Si2GeO6 [C222], -1% biaxial strain in the (001) plane by rigid-ion Morse (force field) => volume 15 Å³/atom